With HSE06-D3(BJ)//r²SCAN+rVV10, we obtain for the reaction Zr(OH)2* + F* + H2O(g) → Zr(OH)3* + HF(g) at a top Zr atom (originally bonded to 6 F; already out on the surface, 6.4 Å from its lattice site) on ZrO2(-111) (monoclinic, fluorinated surface, 18.0 F/nm²) (surface: rebuilt, cell area: 1.33 nm²) (remark: not checked against measurements; a state may be metastable; includes a rearrangement of the surface; the surface has many rebuilt forms, and lower ones may exist; the surface is metastable, as it has a lower form) a ligand-uptake reaction energy of 0.25 eV.